DFT results

Calculations on the 119Sn Mössbauer spectrum of HfSnSe₃ (Pnma) with r2SCAN+rVV10 yield an isomer shift against CaSnO3 or SnO2 (Sn) of 3.37 mm/s, a quadrupole splitting (Sn) of 0.93 mm/s, a field gradient Vzz (Sn) of -10.7 ×10²¹ V/m² and a field gradient's asymmetry (Sn) of 0.53. Calculations on AcIrAsO (P4/nmm) with r2SCAN yield a mean Bader basin volume (Ac) of 22.3 Å³, a mean Bader basin volume (Ir) of 20.6 Å³, a mean Bader basin volume (As) of 20.7 Å³ and a mean Bader basin volume (O) of 14.0 Å³. With r2SCAN shifted to the HSE06 gap + spin-orbit coupling, we obtain for RaPb₃Se₄ (Cmmm) a refractive index at long wavelengths of 3.74, an electronic permittivity of 14.0, a refractive index at 589 nm of 4.38, a birefringence at long wavelengths of 0.036, a birefringence at 589 nm of 0.155 and an onset of direct absorption at 1 per μm of 0.81 eV. Calculations on Zn₂NiWO₆ (P2₁/c) with r2SCAN+U yield a Neel temperature of 16 K, a mean field temperature of 23 K, a Curie Weiss temperature of -32 K, a magnon bandwidth of 7.1 meV, a fastest magnon speed of 4.8 km/s and a slowest magnon speed of 3.2 km/s. Calculations on MgH₂P₂O₆·4H₂O (P1̄) with r2SCAN+rVV10 shifted to the HSE06 gap yield an onset of direct absorption at 1 per μm of 7.53 eV, a calculated onset above band gap of 0.41 eV, an onset of direct absorption at 10 per μm of 7.60 eV, a direct absorption at 589 nm of 0.00 per μm and an efficiency of an ideal solar cell 0.5 μm thick by direct absorption of 0.0 %. Calculations on Ba2InBiO (P21/m) with r2SCAN+rVV10 shifted to the HSE06 gap yield a refractive index at long wavelengths of 3.35, an electronic permittivity of 11.2, a refractive index at 589 nm of 3.54, a birefringence at long wavelengths of 0.727, a birefringence at 589 nm of 1.153 and an onset of direct absorption at 1 per μm of 0.60 eV. Calculations on MgRuGa (I4mm) with r2SCAN yield a states at the Fermi level of 0.40 per eV per atom. Calculations on TmFe2Ge2 (I4/mmm) with r2SCAN yield a volume of 16.3 Å³ per atom. Calculations on C₁₀H₁₄LiN₅O₃ (P1̄) with HSE06 yield a calculated least direct gap of 5.05 eV and a calculated band gap with spin-orbit coupling of 5.05 eV. Calculations on Sr₂IrSn₂ (C2/m) with r2SCAN yield a colour CIELAB (L*) of 72, a colour CIELAB (a*) of 0.00, a colour CIELAB (b*) of 2 and a colour CIELAB (C*) of 2. With r2SCAN, we obtain for TiNbMoMn (F4̄3m) a states at the Fermi level per eV per atom of its element (Ti 3d) of 0.99, a states at the Fermi level per eV per atom of its element (Nb 4d) of 0.76, a states at the Fermi level per eV per atom of its element (Mo 4d) of 0.49 and a states at the Fermi level per eV per atom of its element (Mn 3d) of 1.39. Calculations on RbMnSb (P4/nmm) with r2SCAN+rVV10 yield a formation energy of -0.52 eV per atom. With r2SCAN+U, we obtain for NiFe₃V₂(PO₄)₆ (P1) an effective density of valence states at 300 K of 7.3e+20 per cm³, a distance to the next valence band of its spin of 0.12 eV and a distance to the valence top of the other spin of 0.22 eV. Calculations on Cs₄PtH₆ (Im3̄m) with r2SCAN+rVV10 yield a mean interband ε2 from 800 to 2500 nm of 3.2. Calculations on CsMnMo₂O₈ (C2/m) with HSE06 yield a calculated band gap of 3.15 eV. Calculations on Ba₄CaZr₅O₁₅ (I4̄2m) with r2SCAN yield a field gradient Vzz (Ca) of -2.78 ×10²¹ V/m², a field gradient's asymmetry (Ca) of 0.24, a quadrupole coupling size (Ca) of 2.75 MHz and a highest NQR line (Ca) of 0.585 MHz.